First-principles data

With r2SCAN, we obtain for the Li-U-Pd compound Li2UPd5 (I4/mmm, No. 139) a U 6d partial density of states at the Fermi level per eV per U atom of 0.49, a U 5f partial density of states at the Fermi level per eV per U atom of 0.48 and a Pd 4d partial density of states at the Fermi level per eV per Pd atom of 0.13.